## HfFePt2 (P4/mmm)
r²SCAN results
density of states at the Fermi level: 0.38 per eV per atom

## Pt2Ni (No. 62)
r²SCAN results
density of states at the Fermi level: 0.89 per eV per atom

## Pt5RhTa6 (No. 71)
r²SCAN results
density of states at the Fermi level: 0.53 per eV per atom

## ScMg2Au8 (C2/m)
r²SCAN results
density of states at the Fermi level: 0.29 per eV per atom

## Ni2Zr2Sc3 (No. 12)
r²SCAN results
density of states at the Fermi level: 0.85 per eV per atom

## Mn8VHf3 (No. 156)
r²SCAN results
density of states at the Fermi level: 0.47 per eV per atom

## Au9Pd2Ca3 (No. 71)
r²SCAN results
density of states at the Fermi level: 0.34 per eV per atom

## Pt2TaSc (No. 38)
r²SCAN results
density of states at the Fermi level: 0.63 per eV per atom

## hexagonal close-packed Li
r²SCAN results
density of states at the Fermi level: 0.46 per eV per atom

## RhCoFe2 (No. 123)
r²SCAN results
density of states at the Fermi level: 0.65 per eV per atom

## In2La3 (No. 127)
r²SCAN results
density of states at the Fermi level: 1.03 per eV per atom

## Pu3AgTl4S8 (No. 166)
r2SCAN+rVV10 results
density of states at the Fermi level: 0.56 per eV per atom